Simulation summary

Calculations on the reaction O-H* + HfCl4 → O-HfCl3* + HCl at a full inhibitor layer of acetic acid (bound by AcOH + OH* → C2H3O2* + H2O; 3.4 per nm²), less one molecule per cell, on amorphous SiO2 with 4.1 OH per 100 Å² of surface (1.45 nm² supercell, gas pressure 10 Pa) with transition-state theory on optB88-vdW//r2SCAN+rVV10 (remark: not checked against measurements; one patch of a glass that a learned potential made; the slab has a lower form; with estimated vibrations) yield an Arrhenius activation energy of the reaction from the adsorbed state at 250 °C of 0.75 eV, a base-10 logarithm of the unimolecular rate constant from the adsorbed state in s⁻¹ at 250 °C of 5.9, a log k_b (base 10, backward reaction, s⁻¹) at 250 °C of 10.2 and a log10 of the reactive sticking probability at 250 °C of -0.2.